Q: What does r2SCAN with HSE06 band edges give for W(Sb) in WSb2O6 (P-1) (Wyckoff position 2i (0.38, 0.92, 0.33)) (remark: further charges may be stable)?
A: The (3+/2+) thermodynamic transition level above the valence band edge is 2.06 eV and the (3+/2+) thermodynamic transition level below the conduction band edge is 0.39 eV.

Task: estimate the r²SCAN result for V(Se)^0 in TaCu3Se3S (R3m) (in the selenium-rich limit).
Answer: E_f 4.04 eV

Task: estimate the HSE06 result for migration of the As interstitial in InP (singly positive) (remark: The lowest form's or the saddle's largest moves, in the smaller cell and then in HSE06, add up to over 0.8 Å, so HSE06's value is less sure).
Answer: migration barrier in all three dimensions 0.73 eV

Task: estimate the r2SCAN+rVV10 with HSE06 band edges result for Mg(In) in In8As7P (F-43m) (lattice site 16e (0.62, 0.62, 0.62), growth environment where the defect forms most readily).
Answer: formation energy E_f of the defect with charge 0 for a Fermi level at the top of the valence band 0.88 eV and formation energy E_f of the defect with charge -1 for a Fermi level at the top of the valence band 0.90 eV

Task: estimate the r2SCAN with HSE06 band edges result for P(Si) in GeSiS4 (I-4) (remark: further charges may be stable).
Answer: ZPL for capture of a valence-band hole (initial charge state -1) 2.58 eV, dFC (hole capture, initial charge state -1) 0.70 eV, mean phonon energy of the q → q + 1 hole-capture transition with q = -1 34 meV, lower bound on the HR factor for hole capture at charge -1 20.4, classical NMP hole-capture barrier (initial charge state -1) 1.26 eV and photoluminescence peak energy for radiative recombination of a valence-band hole with the defect in charge state -1 1.88 eV

Task: estimate the r2SCAN with HSE06 band edges result for Li(Sr) in SnSrSi3O9 (P-6c2) (under the most favorable growth conditions for the defect) (remark: further charges may be stable).
Answer: formation energy E_f of the defect with charge 0 for a Fermi level at the top of the valence band 2.50 eV and formation energy E_f of the defect with charge -1 for a Fermi level at the top of the valence band 4.18 eV

Q: What does r2SCAN with HSE06 band edges give for interstitial H in ZnSb2O4 (P42/mbc)?
A: The (+/-) thermodynamic transition level above the valence band edge is 2.74 eV and the (+/-) thermodynamic transition level below the conduction band edge is 0.89 eV.

Q: What does r2SCAN with HSE06 band edges give for V(Nd) in GaNdBaO4 (P212121) (under the most favorable growth conditions for the defect)?
A: The formation energy with the Fermi level at midgap is 1.43 eV.